1. PtF4 (platinum tetrafluoride) (Fdd2, orthorhombic), hydrogen interstitial: r2SCAN with HSE06 band edges unpaired electrons (charge +1) 0.00, unpaired electrons (charge 0) 1
2. ottemannite tin sesquisulfide, sulfur-site bromine, multiplicity 4, Wyckoff letter c, fractional position 0.28, 0.25, 0.71: r2SCAN+rVV10 with HSE06 band edges unpaired electrons (charge +1) 0.00, unpaired electrons (charge 0) 1, unpaired electrons (charge -1) 0.00